{"formula": "Pt4NiCu5", "sg": "P4/mmm", "case": "-1% biaxial strain in the (001) plane", "xc": "DFT-PBEsol", "net magnetization [μB per atom]": 0.04}
{"formula": "C2H7N3O2", "sg": "P-1", "case": "at 1 GPa", "xc": "HSE06+D3", "calculated smallest valence-to-conduction band gap at the same k-point [eV]": 5.156}